Computed values

## tetragonal LiRhGe (P4/nmm, no. 129)
PBEsol, at 300 K with vibrations results
V(300 K) from PBEsol including phonons: 16.59 Å³/atom

## MnNiGe (P4/nmm)
DFT (PBE) results
volume: 13.2 Å³/atom

## tetragonal MnTe (I4/mmm, no. 139)
r2SCAN+rVV10 results
calculated density: 5.52 g/cm3
crystal binding energy relative to isolated atoms: 3.46 eV/atom
DOS(EF): 0.111 per eV per atom
lab value: MnTe (P63/mmc): cohesive energy 585 kJ/mol (heats of formation); MnTe (hexagonal, P63/mmc): density 6 g/cm³ (298 K)

## orthorhombic Be2AlB (Cmcm, no. 63)
DFT (r2SCAN) results
magnetization M: 0.00 μB/atom